DFT results

GaBPSb (space group No. 156), Sn substituting for P (SnP), site fraction 1/9 by HSE06 hybrid DFT => calculated largest energy gap near the Fermi level 0.797 eV, calculated energy gap between occupied and unoccupied states 0.000 eV
sodium magnesium iridium hydride NaMgIrH6 (space group No. 216), neutral antisite Na on the Mg sublattice (NaMg), supercell of 36 atoms by DFT (PBEsol) => net spin magnetisation per cell 1 μB, max. atomic spin moment m_s 0.117 μB
HfTi5Rh8In2 (space group P2/m) by HSE06 hybrid DFT => calculated electronic band gap 0.0 eV
Sc-Ag-Ga compound Sc2AgGa (space group No. 225) by N12 => N(E) within ~0.4 eV of E_F 0.820 states/eV per atom
Au-Ag compound AuAg4 (space group No. 139), (001) face, film thickness 10.3 Å by r2SCAN meta-GGA (remark: doubtful) => WF 4.1 eV
HoSI (space group No. 59), sheet, 1 layer thick by optPBE-vdW => max. atomic spin moment m_s 3.724 μB
ZrSSe (space group No. 156), neutral S vacancy (VS) (site 4 of 4), supercell of 36 atoms by r2SCAN+D3(BJ) (remark: doubtful: the moment doesn't fit the electron count, so bands are partly filled on this k-mesh) => net spin magnetisation per cell 1.826 μB, max. atomic spin moment m_s 0.306 μB
Cd3ZnS4 (space group Pm), neutral S interstitial, 32-atom cell by r2SCAN+SOC => calculated largest energy gap near the Fermi level 1.075 eV, calculated energy gap between occupied and unoccupied states 1.075 eV
ordered GaSe0.5S0.5 (space group No. 31), sheet, 1 layer thick by sX-LDA => calculated E_g^dir 2.716 eV
indium gold arsenide InAuAs2 (space group No. 12), (010) face, film thickness 3.7 Å by HISS => calculated electronic band gap 0.7 eV
ordered MoS1.5Te0.5 (space group No. 12), sheet, 3-layer-thick film by DFT-LDA (remark: doubtful) => electron effective mass 0.65 m_e
TmSeO3Cl(010) surface (space group No. 62), film thickness 10.3 Å by PET-OMat-S (machine-learned potential) => γ_surf 0.4 J m-2
Ta-Pt-Zn compound Ta4Pt5Zn (space group No. 123), (101) face, film thickness 11.1 Å by GAM => WF 4.3 eV
Ti-Cr-Pt compound Ti3CrPt12 (space group No. 123), neutral Ti vacancy (VTi) (site 1 of 2), supercell of 32 atoms by r2SCAN+rVV10 => N(E) within ~0.4 eV of E_F 0.692 states/eV per atom, spin polarization near the Fermi level 23.40 %, net spin magnetisation per cell 6.607 μB, max. atomic spin moment m_s 3.451 μB
W4Mo3 (space group C2/m), neutral W vacancy (site 1 of 2), 28-atom cell, Mo-rich by r2SCAN+D3(BJ)+SOC (remark: doubtful: it includes the strain energy of another functional's geometry) => formation energy E_f 3.9 eV
CdHg4Se2Te3 (space group R3m) by HSE12s => calculated electronic band gap 0.0 eV